## sulvanite-type NbCu3Se4
AMSET without the carriers' screening of phonons (r2SCAN's bands fitted to HSE06's, with spin-orbit coupling) results
Seebeck coefficient calculated with AMSET at 600 K and an electron concentration of 10¹⁹ cm⁻³: -514 μV K⁻¹
polar optical phonon scattering rate of electrons in the pure crystal at 600 K: 19.0 per ps
relative contribution of polar optical phonons to electron scattering in the pure crystal at 600 K: 69 %
electron conductivity σ_n at 600 K (10¹⁹ electrons/cm³, AMSET): 47 S/cm

## stannite Cu2ZnSiTe4 (space group I-42m)
AMSET without the carriers' screening of phonons (r2SCAN's bands fitted to HSE06's, with spin-orbit coupling) results
Seebeck coefficient calculated with AMSET at 600 K and an electron concentration of 10¹⁹ cm⁻³: -279 μV K⁻¹
polar optical phonon scattering rate of electrons in the pure crystal at 600 K: 24.4 per ps
relative contribution of polar optical phonons to electron scattering in the pure crystal at 600 K: 80 %
electron conductivity σ_n at 600 K (10¹⁹ electrons/cm³, AMSET): 231 S/cm

## Ag2MgSiSe4 (space group Pc), temperature: 600, bands: hse06, carriers: electrons, doping: 19
AMSET without the carriers' screening of phonons (r2SCAN's bands fitted to HSE06's, with spin-orbit coupling) results
Seebeck coefficient calculated with AMSET at 600 K and an electron concentration of 10¹⁹ cm⁻³: -185 μV K⁻¹
peak n-type thermoelectric power factor S²σ at 600 K from AMSET: 4.2 μW/(cm K²)
peak n-type thermoelectric power factor S²σ at 600 K along the most favorable axis, from AMSET: 4.4 μW/(cm K²)
ratio of the maximum n-type power factor along the best axis to the worst-axis power factor at the same carrier concentration (AMSET, 600 K): 1.1
zT_max (n-type, 600 K, assumed κ_lat): 0.21

## CuPbAsO4 (space group P2/c, monoclinic), temperature: 600, bands: hse06, carriers: electrons, doping: 19
AMSET without the carriers' screening of phonons (r2SCAN's bands fitted to HSE06's, with spin-orbit coupling) results
Seebeck coefficient calculated with AMSET at 600 K and an electron concentration of 10¹⁹ cm⁻³: -369 μV K⁻¹
peak n-type thermoelectric power factor S²σ at 600 K from AMSET: 2.5 μW/(cm K²)
peak n-type thermoelectric power factor S²σ at 600 K along the most favorable axis, from AMSET: 3.1 μW/(cm K²)
ratio of the maximum n-type power factor along the best axis to the worst-axis power factor at the same carrier concentration (AMSET, 600 K): 1.5
zT_max (n-type, 600 K, assumed κ_lat): 0.12

## K8As2Te (space group R-3m, rhombohedral), temperature: 600, bands: hse06, carriers: electrons, doping: 19
AMSET without the carriers' screening of phonons (r2SCAN's bands fitted to HSE06's, with spin-orbit coupling) results
Seebeck coefficient calculated with AMSET at 600 K and an electron concentration of 10¹⁹ cm⁻³: -210 μV K⁻¹
peak n-type thermoelectric power factor S²σ at 600 K from AMSET: 2.1 μW/(cm K²)
peak n-type thermoelectric power factor S²σ at 600 K along the most favorable axis, from AMSET: 2.1 μW/(cm K²)
ratio of the maximum n-type power factor along the best axis to the worst-axis power factor at the same carrier concentration (AMSET, 600 K): 1.1
zT_max (n-type, 600 K, assumed κ_lat): 0.11

## Ga4GeSb2Te (space group I-42m, tetragonal)
AMSET without the carriers' screening of phonons (r2SCAN's bands fitted to HSE06's, with spin-orbit coupling) results
Seebeck coefficient calculated with AMSET at 600 K and an electron concentration of 10¹⁹ cm⁻³: -240 μV K⁻¹
polar optical phonon scattering rate of electrons in the pure crystal at 600 K: 13.6 per ps
relative contribution of polar optical phonons to electron scattering in the pure crystal at 600 K: 77 %

## SnGeTe2 (space group R3m, rhombohedral)
AMSET without the carriers' screening of phonons (r2SCAN's bands fitted to HSE06's, with spin-orbit coupling) results
Seebeck coefficient calculated with AMSET at 600 K and an electron concentration of 10¹⁹ cm⁻³: -305 μV K⁻¹
polar optical phonon scattering rate of electrons in the pure crystal at 600 K: 30.8 per ps
relative contribution of polar optical phonons to electron scattering in the pure crystal at 600 K: 78 %
electron conductivity σ_n at 600 K (10¹⁹ electrons/cm³, AMSET): 337 S/cm

## Sc2SeS2 (space group Fddd, orthorhombic), temperature: 600, bands: hse06, carriers: electrons, doping: 19
AMSET without the carriers' screening of phonons (r2SCAN's bands fitted to HSE06's, with spin-orbit coupling) results
Seebeck coefficient calculated with AMSET at 600 K and an electron concentration of 10¹⁹ cm⁻³: -384 μV K⁻¹
peak n-type thermoelectric power factor S²σ at 600 K from AMSET: 11.8 μW/(cm K²)
peak n-type thermoelectric power factor S²σ at 600 K along the most favorable axis, from AMSET: 14.2 μW/(cm K²)
ratio of the maximum n-type power factor along the best axis to the worst-axis power factor at the same carrier concentration (AMSET, 600 K): 1.4
zT_max (n-type, 600 K, assumed κ_lat): 0.50

## Cd5OS4 (space group I-4, tetragonal), temperature: 600, bands: hse06, carriers: electrons, doping: 19
AMSET without the carriers' screening of phonons (r2SCAN's bands fitted to HSE06's, with spin-orbit coupling) results
Seebeck coefficient calculated with AMSET at 600 K and an electron concentration of 10¹⁹ cm⁻³: -171 μV K⁻¹
peak n-type thermoelectric power factor S²σ at 600 K from AMSET: 3.4 μW/(cm K²)
peak n-type thermoelectric power factor S²σ at 600 K along the most favorable axis, from AMSET: 3.4 μW/(cm K²)
ratio of the maximum n-type power factor along the best axis to the worst-axis power factor at the same carrier concentration (AMSET, 600 K): 1.0
zT_max (n-type, 600 K, assumed κ_lat): 0.17

## CuAu-type GaInAs2
AMSET without the carriers' screening of phonons (r2SCAN's bands fitted to HSE06's, with spin-orbit coupling) results
Seebeck coefficient calculated with AMSET at 600 K and an electron concentration of 10¹⁹ cm⁻³: -78 μV K⁻¹
polar optical phonon scattering rate of electrons in the pure crystal at 600 K: 11.5 per ps
relative contribution of polar optical phonons to electron scattering in the pure crystal at 600 K: 93 %

## AlScCO (space group R-3m, rhombohedral), temperature: 600, bands: hse06, carriers: electrons, doping: 19
AMSET without the carriers' screening of phonons (r2SCAN's bands fitted to HSE06's, with spin-orbit coupling) results
Seebeck coefficient calculated with AMSET at 600 K and an electron concentration of 10¹⁹ cm⁻³: -405 μV K⁻¹
peak n-type thermoelectric power factor S²σ at 600 K from AMSET: 19.1 μW/(cm K²)
peak n-type thermoelectric power factor S²σ at 600 K along the most favorable axis, from AMSET: 28.5 μW/(cm K²)
ratio of the maximum n-type power factor along the best axis to the worst-axis power factor at the same carrier concentration (AMSET, 600 K): 36.8
zT_max (n-type, 600 K, assumed κ_lat): 0.73

## Zn4MgTe5 (space group I-4, tetragonal), temperature: 600, bands: hse06, carriers: electrons, doping: 19
AMSET without the carriers' screening of phonons (r2SCAN's bands fitted to HSE06's, with spin-orbit coupling) results
Seebeck coefficient calculated with AMSET at 600 K and an electron concentration of 10¹⁹ cm⁻³: -153 μV K⁻¹
peak n-type thermoelectric power factor S²σ at 600 K from AMSET: 5.1 μW/(cm K²)
peak n-type thermoelectric power factor S²σ at 600 K along the most favorable axis, from AMSET: 5.1 μW/(cm K²)
ratio of the maximum n-type power factor along the best axis to the worst-axis power factor at the same carrier concentration (AMSET, 600 K): 1.0
zT_max (n-type, 600 K, assumed κ_lat): 0.25

## HgMgTe2 (space group I-42d, tetragonal), temperature: 600, bands: hse06, carriers: electrons, doping: 19
AMSET without the carriers' screening of phonons (r2SCAN's bands fitted to HSE06's, with spin-orbit coupling) results
Seebeck coefficient calculated with AMSET at 600 K and an electron concentration of 10¹⁹ cm⁻³: -146 μV K⁻¹
peak n-type thermoelectric power factor S²σ at 600 K from AMSET: 2.9 μW/(cm K²)
peak n-type thermoelectric power factor S²σ at 600 K along the most favorable axis, from AMSET: 3.0 μW/(cm K²)
ratio of the maximum n-type power factor along the best axis to the worst-axis power factor at the same carrier concentration (AMSET, 600 K): 1.1
zT_max (n-type, 600 K, assumed κ_lat): 0.15

## cubic antiperovskite BiCa3N, temperature: 600, bands: hse06, carriers: electrons, doping: 19
AMSET without the carriers' screening of phonons (r2SCAN's bands fitted to HSE06's, with spin-orbit coupling) results
Seebeck coefficient calculated with AMSET at 600 K and an electron concentration of 10¹⁹ cm⁻³: -293 μV K⁻¹
peak n-type thermoelectric power factor S²σ at 600 K from AMSET: 9.6 μW/(cm K²)
peak n-type thermoelectric power factor S²σ at 600 K along the most favorable axis, from AMSET: 9.6 μW/(cm K²)
ratio of the maximum n-type power factor along the best axis to the worst-axis power factor at the same carrier concentration (AMSET, 600 K): 1.0
zT_max (n-type, 600 K, assumed κ_lat): 0.35

## AlZnSbTe (space group R3m, rhombohedral), temperature: 600, carriers: electrons, doping: 19
AMSET, without screening, in r2SCAN with spin-orbit coupling results
Seebeck coefficient calculated with AMSET at 600 K and an electron concentration of 10¹⁹ cm⁻³: -251 μV K⁻¹

## chalcopyrite GaCuTe2 (space group I-42d, tetragonal)
AMSET without the carriers' screening of phonons (r2SCAN's bands fitted to HSE06's, with spin-orbit coupling) results
Seebeck coefficient calculated with AMSET at 600 K and an electron concentration of 10¹⁹ cm⁻³: -283 μV K⁻¹
polar optical phonon scattering rate of electrons in the pure crystal at 600 K: 24.0 per ps

## BaIn2Sb4 (space group Pnma), temperature: 600, carriers: electrons, doping: 19
AMSET, without screening, in r2SCAN with spin-orbit coupling results
Seebeck coefficient calculated with AMSET at 600 K and an electron concentration of 10¹⁹ cm⁻³: -309 μV K⁻¹

## SrPdTeO6 (space group P-31c), temperature: 600, bands: hse06, carriers: electrons, doping: 19
AMSET without the carriers' screening of phonons (r2SCAN's bands fitted to HSE06's, with spin-orbit coupling) results
Seebeck coefficient calculated with AMSET at 600 K and an electron concentration of 10¹⁹ cm⁻³: -592 μV K⁻¹
peak n-type thermoelectric power factor S²σ at 600 K from AMSET: 2.7 μW/(cm K²)
peak n-type thermoelectric power factor S²σ at 600 K along the most favorable axis, from AMSET: 4.0 μW/(cm K²)
ratio of the maximum n-type power factor along the best axis to the worst-axis power factor at the same carrier concentration (AMSET, 600 K): 17.8
zT_max (n-type, 600 K, assumed κ_lat): 0.16

## Cu2ZnSiSe2S2 (space group Pc), temperature: 600, bands: hse06, carriers: electrons, doping: 19
AMSET without the carriers' screening of phonons (r2SCAN's bands fitted to HSE06's, with spin-orbit coupling) results
Seebeck coefficient calculated with AMSET at 600 K and an electron concentration of 10¹⁹ cm⁻³: -198 μV K⁻¹
peak n-type thermoelectric power factor S²σ at 600 K from AMSET: 7.4 μW/(cm K²)
peak n-type thermoelectric power factor S²σ at 600 K along the most favorable axis, from AMSET: 10.0 μW/(cm K²)
ratio of the maximum n-type power factor along the best axis to the worst-axis power factor at the same carrier concentration (AMSET, 600 K): 2.7
zT_max (n-type, 600 K, assumed κ_lat): 0.34

## BeCu2GeSe4 (space group I-4, tetragonal), temperature: 600, bands: hse06, carriers: electrons, doping: 19
AMSET without the carriers' screening of phonons (r2SCAN's bands fitted to HSE06's, with spin-orbit coupling) results
Seebeck coefficient calculated with AMSET at 600 K and an electron concentration of 10¹⁹ cm⁻³: -319 μV K⁻¹

## CuNa3Te2 (space group Pnma, orthorhombic), temperature: 600, bands: hse06, carriers: electrons, doping: 19
AMSET without the carriers' screening of phonons (r2SCAN's bands fitted to HSE06's, with spin-orbit coupling) results
Seebeck coefficient calculated with AMSET at 600 K and an electron concentration of 10¹⁹ cm⁻³: -200 μV K⁻¹
peak n-type thermoelectric power factor S²σ at 600 K from AMSET: 2.6 μW/(cm K²)
peak n-type thermoelectric power factor S²σ at 600 K along the most favorable axis, from AMSET: 3.2 μW/(cm K²)
ratio of the maximum n-type power factor along the best axis to the worst-axis power factor at the same carrier concentration (AMSET, 600 K): 1.5
zT_max (n-type, 600 K, assumed κ_lat): 0.14

## AlSiP (space group P3m1, trigonal), temperature: 600, bands: hse06, carriers: electrons, doping: 19
AMSET without the carriers' screening of phonons (r2SCAN's bands fitted to HSE06's, with spin-orbit coupling) results
Seebeck coefficient calculated with AMSET at 600 K and an electron concentration of 10¹⁹ cm⁻³: -378 μV K⁻¹
peak n-type thermoelectric power factor S²σ at 600 K from AMSET: 40.9 μW/(cm K²)
peak n-type thermoelectric power factor S²σ at 600 K along the most favorable axis, from AMSET: 41.4 μW/(cm K²)
ratio of the maximum n-type power factor along the best axis to the worst-axis power factor at the same carrier concentration (AMSET, 600 K): 1.0
zT_max (n-type, 600 K, assumed κ_lat): 1.32

## InMg2AgS4 (space group Pmn2_1, orthorhombic), temperature: 600, bands: hse06, carriers: electrons, doping: 19
AMSET without the carriers' screening of phonons (r2SCAN's bands fitted to HSE06's, with spin-orbit coupling) results
Seebeck coefficient calculated with AMSET at 600 K and an electron concentration of 10¹⁹ cm⁻³: -212 μV K⁻¹
peak n-type thermoelectric power factor S²σ at 600 K from AMSET: 3.2 μW/(cm K²)
peak n-type thermoelectric power factor S²σ at 600 K along the most favorable axis, from AMSET: 3.3 μW/(cm K²)
ratio of the maximum n-type power factor along the best axis to the worst-axis power factor at the same carrier concentration (AMSET, 600 K): 1.1
zT_max (n-type, 600 K, assumed κ_lat): 0.16

## Cu2SiTe3 (space group Cc, monoclinic)
AMSET without the carriers' screening of phonons (r2SCAN's bands fitted to HSE06's, with spin-orbit coupling) results
Seebeck coefficient calculated with AMSET at 600 K and an electron concentration of 10¹⁹ cm⁻³: -363 μV K⁻¹
polar optical phonon scattering rate of electrons in the pure crystal at 600 K: 21.3 per ps

## Ga2Cd4HgSe8 (space group I-4m2, tetragonal), temperature: 600, bands: hse06, carriers: electrons, doping: 19
AMSET without the carriers' screening of phonons (r2SCAN's bands fitted to HSE06's, with spin-orbit coupling) results
Seebeck coefficient calculated with AMSET at 600 K and an electron concentration of 10¹⁹ cm⁻³: -148 μV K⁻¹
peak n-type thermoelectric power factor S²σ at 600 K from AMSET: 3.4 μW/(cm K²)
peak n-type thermoelectric power factor S²σ at 600 K along the most favorable axis, from AMSET: 3.5 μW/(cm K²)
ratio of the maximum n-type power factor along the best axis to the worst-axis power factor at the same carrier concentration (AMSET, 600 K): 1.1
zT_max (n-type, 600 K, assumed κ_lat): 0.17

## Pb2Sb2Te4S (space group P-3m1), temperature: 600, bands: hse06, carriers: electrons, doping: 19
AMSET without the carriers' screening of phonons (r2SCAN's bands fitted to HSE06's, with spin-orbit coupling) results
Seebeck coefficient calculated with AMSET at 600 K and an electron concentration of 10¹⁹ cm⁻³: -155 μV K⁻¹
peak n-type thermoelectric power factor S²σ at 600 K from AMSET: 13.5 μW/(cm K²)
peak n-type thermoelectric power factor S²σ at 600 K along the most favorable axis, from AMSET: 28.1 μW/(cm K²)
ratio of the maximum n-type power factor along the best axis to the worst-axis power factor at the same carrier concentration (AMSET, 600 K): 1.6
zT_max (n-type, 600 K, assumed κ_lat): 0.28

## SiTeS (space group P2_1/c, monoclinic)
AMSET without the carriers' screening of phonons (r2SCAN's bands fitted to HSE06's, with spin-orbit coupling) results
Seebeck coefficient calculated with AMSET at 600 K and an electron concentration of 10¹⁹ cm⁻³: -464 μV K⁻¹
polar optical phonon scattering rate of electrons in the pure crystal at 600 K: 86.7 per ps
relative contribution of polar optical phonons to electron scattering in the pure crystal at 600 K: 81 %

## kesterite-type ZnCu2GeS4, temperature: 600, bands: hse06, carriers: electrons, doping: 19
AMSET without the carriers' screening of phonons (r2SCAN's bands fitted to HSE06's, with spin-orbit coupling) results
Seebeck coefficient calculated with AMSET at 600 K and an electron concentration of 10¹⁹ cm⁻³: -213 μV K⁻¹
peak n-type thermoelectric power factor S²σ at 600 K from AMSET: 7.7 μW/(cm K²)
peak n-type thermoelectric power factor S²σ at 600 K along the most favorable axis, from AMSET: 8.6 μW/(cm K²)
ratio of the maximum n-type power factor along the best axis to the worst-axis power factor at the same carrier concentration (AMSET, 600 K): 1.5
zT_max (n-type, 600 K, assumed κ_lat): 0.34

## chalcopyrite ZnSnP2 (space group I-42d)
AMSET without the carriers' screening of phonons (r2SCAN's bands fitted to HSE06's, with spin-orbit coupling) results
Seebeck coefficient calculated with AMSET at 600 K and an electron concentration of 10¹⁹ cm⁻³: -422 μV K⁻¹
polar optical phonon scattering rate of electrons in the pure crystal at 600 K: 31.2 per ps
relative contribution of polar optical phonons to electron scattering in the pure crystal at 600 K: 86 %
electron conductivity σ_n at 600 K (10¹⁹ electrons/cm³, AMSET): 135 S/cm

## MgAg2GeS4 (space group Pc, monoclinic), temperature: 600, bands: hse06, carriers: electrons, doping: 19
AMSET without the carriers' screening of phonons (r2SCAN's bands fitted to HSE06's, with spin-orbit coupling) results
Seebeck coefficient calculated with AMSET at 600 K and an electron concentration of 10¹⁹ cm⁻³: -213 μV K⁻¹
peak n-type thermoelectric power factor S²σ at 600 K from AMSET: 3.9 μW/(cm K²)
peak n-type thermoelectric power factor S²σ at 600 K along the most favorable axis, from AMSET: 4.2 μW/(cm K²)
ratio of the maximum n-type power factor along the best axis to the worst-axis power factor at the same carrier concentration (AMSET, 600 K): 1.2
zT_max (n-type, 600 K, assumed κ_lat): 0.20

## CdAg2GeTe4 (space group I-4, tetragonal)
AMSET without the carriers' screening of phonons (r2SCAN's bands fitted to HSE06's, with spin-orbit coupling) results
Seebeck coefficient calculated with AMSET at 600 K and an electron concentration of 10¹⁹ cm⁻³: -187 μV K⁻¹
polar optical phonon scattering rate of electrons in the pure crystal at 600 K: 26.1 per ps

## chalcopyrite InCuTe2
AMSET without the carriers' screening of phonons (r2SCAN's bands fitted to HSE06's, with spin-orbit coupling) results
Seebeck coefficient calculated with AMSET at 600 K and an electron concentration of 10¹⁹ cm⁻³: -125 μV K⁻¹
polar optical phonon scattering rate of electrons in the pure crystal at 600 K: 19.2 per ps
relative contribution of polar optical phonons to electron scattering in the pure crystal at 600 K: 91 %
electron conductivity σ_n at 600 K (10¹⁹ electrons/cm³, AMSET): 572 S/cm